Simulation summary

Q: What does HSE06 give for N-on-O substitutional defect near the amorphous Al2O3/amorphous InGa3Zn2O8 heterointerface (at a depth of 2.5 Å in amorphous InGa3Zn2O8 from interface 1, with 2 Ga and 2 Zn nearest neighbors) (remark: one site in one model)?
A: The net spin magnetic moment in charge state +1 is 0.00 μB, the nearest-neighbor distance of the N atom, to O, charge state +1 is 1.456 Å and the atomic charge of N in the intrinsic atomic orbital basis, charge state +1 is -0.65 e.

Q: What does HSE06 give for an O monovacancy close to the am-SiO2/beta-Ga2O3(-201) heterointerface (1.3 Å deep in the a-SiO2 layer measured from interface 2, bonded to 2 Si) (remark: one site in one model)?
A: The net spin magnetic moment in charge state +2 is 0.00 μB and the shortest Si–Si internuclear distance across the vacancy with defect charge q = +2 is 4.44 Å.

Task: estimate the HSE06 result for the Zr_Si defect near the orthorhombic Hf0.5Zr0.5O2(100)/amorphous SiO2 interface (1.1 Å deep in the a-SiO2 layer measured from interface 1, bonded to 4 O) (remark: one site in one model).
Answer: net spin magnetic moment in charge state +2 0.00 μB, nearest-neighbor distance of the Zr atom, to O, charge state +2 1.803 Å and atomic charge of Zr in the intrinsic atomic orbital basis, charge state +2 1.66 e

Q: What does HSE06 give for V_C near the interface of SiO2 on the 4H polytype of SiC, (11-20) face (4-fold Si-coordinated site in 4H-SiC, 0.7 Å away from interface 1) (remark: one site in one model)?
A: The net spin magnetic moment in charge state -1 is 1 μB, the shortest Si–Si internuclear distance across the vacancy with defect charge q = -1 is 2.51 Å and the peak single-atom spin from Hirshfeld population analysis, on Si, in the -1 charge state is 0.39 μB.

Q: What does HSE06 give for a V_O–NH complex near the m-HfO2(001)/a-SiO2 interface (0.7 Å from interface 1, on the monoclinic HfO2 side) (remark: one site in one model; the passivant doesn't stay bonded at the defect)?
A: The net spin magnetic moment in charge state +6 is 0.00 μB.

Task: estimate the HSE06 result for interstitial O near the a-HfO2/a-Al2O3 interface (inside the amorphous HfO2 film, 5.8 Å off interface 1, +2 state bonded to 3 hafnium and 1 oxygen, -2 state bonded to 4 hafnium) (remark: one site in one model).
Answer: net spin magnetic moment in charge state +2 0.00 μB, nearest-neighbor distance of the O atom, to O, charge state +2 1.459 Å and atomic charge of O in the intrinsic atomic orbital basis, charge state +2 -0.43 e

Task: estimate the HSE06 result for vacant P site near the interface of pseudomorphic In0.5Ga0.5P on GaAs(001) (d_int = 6.3 Å in In0.5Ga0.5P (interface #1), 1NN shell: 2 Ga, 2 In) (remark: one site in one model).
Answer: net spin magnetic moment in charge state -1 0.00 μB and shortest distance between neighboring atoms across the vacancy, Ga-In, charge state -1 2.90 Å

Q: What does HSE06 give for H_i in the interfacial region of Si3N4 on Si(111) (0.3 Å from interface 1 into the Si, q = +1: bonded to 1 N, q = -1: bonded to 1 Si) (remark: one site in one model)?
A: The net spin magnetic moment in charge state 0 is 1 μB, the nearest-neighbor distance of the H atom, to Si, charge state 0 is 1.506 Å, the atomic charge of H in the intrinsic atomic orbital basis, charge state 0 is -0.14 e and the peak single-atom spin from Hirshfeld population analysis, on Si, in the 0 charge state is 0.41 μB.